A surface Ta atom (bonded to 5 N, and to Si of the adsorbate; 0.6 Å below the adsorbate-free surface's top heavy atom) beside reacted SiH2I2 (split into H2ISi (on Ta) and I (on Ta)) on structurally distorted (100)-oriented cubic TaN with a bare surface (adsorbed at an areal density of 0.65/nm²) was studied in PBEsol ΔSCF on r2SCAN+rVV10 geometries (remark: its lab check passed, but had no case like this; the thin slab distorts; the surface is metastable, as it has a lower form; the slab is probably too thin, so it may be 0.4 eV off; its calibration, in a metal, may not carry over; other products may be lower), where its Ta 4f7/2 binding energy (referenced to the Fermi level, calibrated to one measured line) equals 23.56 eV.